Bi2O2(BO3) (space group Cmc21), (311) surface
functional: r2SCAN+rVV10
surface energy: 0.73 J/m2

AgCuGa2Te2S2 (space group C2), (11-1) surface
functional: r2SCAN+rVV10
surface energy: 0.50 J/m2

BaSi2-type SrGe2 (210)
functional: DFT (r2SCAN)
surface energy: 0.51 J/m2

Y6Se2S (011) (space group P21/c, monoclinic)
functional: DFT (r2SCAN)
surface energy: 1.07 J/m2

ordered Ge0.25Si0.75O2 (20-21) (space group P3221, trigonal)
functional: DFT (r2SCAN)
surface energy: 1.60 J/m2

Ca6HfS8 (100) (space group Fm-3m, cubic)
functional: DFT (r2SCAN)
surface energy: 0.52 J/m2

Tl3TaO4 (space group P63), (21-30) surface
functional: DFT (r2SCAN)
surface energy: 0.15 J/m2

P4S3 (021) (space group Pnma, orthorhombic)
functional: r2SCAN+rVV10
surface energy: 0.16 J/m2

Ta2PtBe2 (301) (space group P4/mbm, tetragonal)
functional: DFT (r2SCAN)
surface energy: 3.17 J/m2

β-HgCrO4 (011), ISPIN = 1
functional: r2SCAN+rVV10
surface energy: 0.42 J/m2

RbIn2As2 (11-26) (space group P63/mmc, hexagonal)
functional: r2SCAN+rVV10
surface energy: 0.38 J/m2

ScCuSi (11-20) (space group P-62m, hexagonal)
functional: DFT (r2SCAN)
surface energy: 1.86 J/m2

ZnAlPS (space group R3m), (11-20) surface
functional: DFT-PBEsol
surface energy: 0.75 J/m2

SbAsSe3 (001) (space group Pnma, orthorhombic)
functional: r2SCAN+rVV10
surface energy: 0.20 J/m2

chalcopyrite ZnSnAs2 (103)
functional: DFT (r2SCAN)
surface energy: 0.76 J/m2

β-SnB4O7 (110)
functional: DFT (r2SCAN)
surface energy: 0.74 J/m2